wurtzite Al0.833Mg0.083Ti0.083N, 180° domain wall, (11-20) wall plane ((11-20) armchair IDB, one 240-site random-alloy cell) was studied in r2SCAN on r2SCAN+rVV10 geometries (remark: not checked against measurements), where its domain-wall energy equals 262 mJ/m² and its average domain wall migration barrier per unit area for a one-step advance of a flat wall equals 239 mJ/m².